DFT results

* amorphous InGaZnO4 (cooled at 270 K/ps), O atom (neighbours Ga at 1.89 Å (which has 4 O), Zn at 2.00 Å (3 O), In at 2.10 Å (6 O); 3.55 Å from the defect) at an O vacancy holding one H (charge -1; as H on metal; the missing O was bonded to 2 In and 2 Zn; nearest metals Zn at 1.8 Å, In at 2.1 Å, Zn at 2.1 Å, In at 2.4 Å and Ga at 3.3 Å): r2SCAN (remark: not checked against measurements; a learned potential made the glass; it may ionize in a larger cell; metals trap two of the electrons, and in HSE06 such forms are almost never as stable as charge +1; without the cell's charged background, about 0.2 eV higher per unit of positive charge; with the core hole its sign may differ) initial-state contribution to the O 1s binding energy shift from the average over O atoms in the defect-free film -0.69 eV, O 1s binding energy shift without final-state effects, relative to the same atom in the absence of the defect -0.52 eV